Simulation summary

compound, space group, functional, remark, result
La3TiAl2O9, No. 164, DFT-r2SCAN, -, lattice constant a 5.431 Å; unit-cell parameter c 6.645 Å; ρ 6.482 g/cm3; nearest-neighbor distance averaged over all atoms 2.055 Å; minimum distance from Al to its nearest neighbors 1.878 Å; maximum first-shell Al–neighbour separation r_max 1.897 Å
Zn3SSeTe, No. 44, MACE-MPA-0 (machine-learned potential), without LO-TO splitting, highest phonon wavenumber at q = 0 (without LO–TO splitting) 257 cm⁻¹